Computed values

magnesium telluride (F-43m), F substitutional on Te by r2SCAN+rVV10 with HSE06 band edges => zero-phonon line energy E_ZPL for capture of a hole by the defect with charge 0 2.33 eV, Franck-Condon shift d_FC for capture of a hole by a center of charge 0 1.04 eV, ⟨ħω⟩ (h⁺ capture, initial q = 0) 21 meV, lower bound on the HR factor for hole capture at charge 0 49.3, classical energy barrier for hole capture by multiphonon emission at charge 0 0.40 eV, vertical emission energy for radiative hole capture by the 0 state 1.29 eV
delafossite AgScO2 (R-3m), Mg on Sc's site by r2SCAN with HSE06 band edges => (0/-1) charge transition level above the VBM 0.07 eV, (0/-1) charge transition level below the CBM 3.44 eV
AgCuIn2Te4 (I-4), (1 0 1) face, outermost layer Te, subsurface In and Te, from the bulk band edges by HSE06 hybrid DFT => CBM depth below vacuum 4.38 eV
yttrium aluminium monoclinic (Y4Al2O9), Zr substitutional on Y, 4e Wyckoff site, (x, y, z) = (0.28, 0.09, 0.81) by HSE06 hybrid DFT (remark: further charges may be stable) => (+1/-1) charge transition level above the VBM 5.39 eV, (+1/-1) charge transition level below the CBM 0.74 eV